Calculated properties

| Compound | Space group | System | Method | Remark | Defect formation energy [eV] |
|---|---|---|---|---|---|
| tetragonal ordered CdS<sub>0.5</sub>Se<sub>0.5</sub> | P4/mmm, no. 123 | neutral point defect V<sub>Cd</sub> (next to 2 S and 4 Se), relative to the pure elements, supercell of 32 atoms | PBEsol | - | 2.11 |
| tetragonal Ti<sub>2</sub>TaNbRu<sub>4</sub> | P4/mmm, no. 123 | neutral point defect B<sub>i</sub>, relative to the pure elements, supercell of 32 atoms | PBEsol | - | 0.69 |
| monoclinic ordered Si<sub>0.75</sub>Ge<sub>0.25</sub>O<sub>2</sub> | C2, no. 5 | neutral point defect V<sub>Si</sub> (site 2 of 2), relative to the pure elements, supercell of 48 atoms | SevenNet-0+D3(BJ) (machine-learned potential) | - | 14.73 |
| ScZnInO4 | R3m | neutral Cu interstitial, 28-atom cell, from the pure elements | MACE-MPA-0 (machine-learned potential) | - | 2.81 |
| WMoS2Se2 | P3m1 | neutral Se-on-W antisite (next to 6 S), 36-atom cell, from the pure elements | PBE | doubtful: it includes the strain energy of another functional's geometry | 5.92 |
| MoP | P3m1 | neutral O interstitial, under +1.2% of biaxial strain in the (0001) plane, 36-atom cell, P-rich | AM05 | doubtful: it includes the strain energy of another functional's geometry | -0.11 |
| tetragonal CaHfAg<sub>2</sub>Sn<sub>4</sub> | P4/mmm, no. 123 | neutral point defect Ca<sub>Sn</sub>, relative to the pure elements, supercell of 32 atoms | PBEsol | - | -0.28 |
| tetragonal VNbO<sub>4</sub> | P-42<sub>1</sub>m, no. 113 | neutral point defect Vac<sub>V</sub>, relative to the pure elements, supercell of 24 atoms | PBEsol | - | 3.52 |
| Sb<sub>3</sub>GaSe<sub>2</sub>Te<sub>4</sub> | - | neutral point defect V<sub>Te</sub> (site 1 of 4) in a sheet, relative to the pure elements, supercell of 20 atoms | PET-OMAD-S (machine-learned potential) | - | 1.03 |
| cubic ordered Ge<sub>2.5</sub>Si<sub>0.5</sub>N<sub>4</sub> | F-43m, no. 216 | neutral point defect O<sub>i</sub>, relative to the pure elements, supercell of 28 atoms | PBE | - | 1.34 |
| monoclinic AlGaB<sub>4</sub>N<sub>6</sub> | Pm, no. 6 | neutral point defect V<sub>N</sub> (site 3 of 6), relative to the pure elements, supercell of 24 atoms | LDA | doubtful: it includes the strain energy of another functional's geometry | 2.79 |
| zinc-blende AlP | F-43m | neutral P-on-Al antisite, 54-atom cell, P-rich | MACE-MPA-0 (machine-learned potential) | - | 1.55 |